{"compound": "interstitial H near the interface of SiO2 on 4H-SiC(1-100)", "system": "2.9 Å into the 4H-SiC from interface 1, bonded to 1 C + 1 Si at charge +1, bonded to 3 Si at charge -1", "method": "HISS", "remark": "one site in one model; a metastable level in HSE06; the same calculation in HSE06 missed its lab check", "transition level above valence band of 4H-SiC (+1/0) [eV]": 2.82}